First-principles data

1. Ge2Sb2Se5 (space group P-3m1): r2SCAN+rVV10 volume 25 Å^3/atom
2. Cu3Pd2Ca(30-31) slab (space group P6/mmm): r²SCAN surface energy σ 1.4 J/m2